First-principles data

- Ti4IrRh (P4/mmm, tetragonal): vdW-DF-cx near-Fermi-level density of states (DOS, window half-width ≈ 0.4 eV) 0.596 states/eV per atom
- VFe2Ni (P4/mmm, tetragonal), neutral hydrogen interstitial (H_i), 32-atom cell: r2SCAN meta-GGA (remark: doubtful) near-Fermi-level density of states (DOS, window half-width ≈ 0.4 eV) 0.539 states/eV per atom, DOS spin polarization near EF -83.76 %, net μ_spin per cell 21.56 Bohr magnetons, maximum local spin moment 2.427 Bohr magnetons
- Ga5NAs4 (Imm2, orthorhombic), neutral vacant arsenic site (Va_As) (site 1 of 2), 30-atom cell: SG4 near-Fermi-level density of states (DOS, window half-width ≈ 0.4 eV) 0.174 states/eV per atom
- MgV2Pd9 (P4/mmm, tetragonal), neutral palladium-on-vanadium antisite (Pd_V), 48-atom cell: r²SCAN+D3(BJ) (remark: doubtful) near-Fermi-level density of states (DOS, window half-width ≈ 0.4 eV) 0.897 states/eV per atom, DOS spin polarization near EF 20.70 %, net μ_spin per cell 6.18 Bohr magnetons, maximum local spin moment 1.826 Bohr magnetons
- Rh3Bi2S2 (I2_13, cubic), neutral hydrogen interstitial (H_i), 28-atom cell: r²SCAN+D3(BJ)-ATM (remark: doubtful: the cells may differ in a second way, such as a distortion that only some of them made, so their differences needn't come from the stated change) near-Fermi-level density of states (DOS, window half-width ≈ 0.4 eV) 0.420 states/eV per atom
- Au5CuBi (P4/mmm, tetragonal), zinc dopant on a copper site (Zn_Cu), 1 in 4: HSE06 hybrid DFT near-Fermi-level density of states (DOS, window half-width ≈ 0.4 eV) 0.300 states/eV per atom
- SrAgCu2Sb2 (P-3m1, trigonal), potassium dopant on a strontium site (K_Sr), 1 in 4: vdW-DF-cx near-Fermi-level density of states (DOS, window half-width ≈ 0.4 eV) 0.392 states/eV per atom
- Ba2TaO4 (I4/mmm, tetragonal), neutral vacant barium site (Va_Ba), 35-atom cell: r2SCAN meta-GGA near-Fermi-level density of states (DOS, window half-width ≈ 0.4 eV) 0.259 states/eV per atom
- Ba6PdN (C2/m, monoclinic), neutral vacant barium site (Va_Ba) (14-fold site), 32-atom cell: WC near-Fermi-level density of states (DOS, window half-width ≈ 0.4 eV) 0.811 states/eV per atom
- Y2Co12P7 (P-6, hexagonal), tantalum dopant on an yttrium site (Ta_Y) (15-fold site), 1 in 4: r²SCAN+rVV10 near-Fermi-level density of states (DOS, window half-width ≈ 0.4 eV) 0.424 states/eV per atom, DOS spin polarization near EF 13.20 %, maximum local spin moment 1.502 Bohr magnetons
- NbAu2 (I4/mmm), Hf substituting for Nb, 1 in 9: HSE06 hybrid DFT near-Fermi-level density of states (DOS, window half-width ≈ 0.4 eV) 0.505 states/eV per atom
- Ti6RuAlC4 (P-6m2, hexagonal): HSE06 hybrid DFT near-Fermi-level density of states (DOS, window half-width ≈ 0.4 eV) 0.289 states/eV per atom
- Zr5Te4 (I4/m, tetragonal), rhenium dopant on a zirconium site (Re_Zr) (12-fold site), 1 in 15: OFR2 near-Fermi-level density of states (DOS, window half-width ≈ 0.4 eV) 0.625 states/eV per atom
- Sc4C2Bi (R-3m): DFT-LDA near-Fermi-level density of states (DOS, window half-width ≈ 0.4 eV) 0.637 states/eV per atom
- Y5ZrN6 (C2/m, monoclinic): DFT-LDA near-Fermi-level density of states (DOS, window half-width ≈ 0.4 eV) 0.129 states/eV per atom
- VHf2NbC4 (P-1, triclinic), boron dopant on a carbon site (B_C) (next to 3 Hf, 1 Nb and 2 V), 1 in 16: MGGAC near-Fermi-level density of states (DOS, window half-width ≈ 0.4 eV) 0.356 states/eV per atom